crystal of GaSe grown under hydrogen at 10^−2.5 bar, anion share 0.75 and a temperature of 900 °C, with cadmium doping of 10^17.2 per cm³ by VASP (PBEsol) → log10 p (cm^-3) 5.658, log₁₀(compensating charge density/cm⁻³) 17.48, dopant supersaturation -0.434 eV
AcSBr in P63mc by r2SCAN → calculated Eg 3.72 eV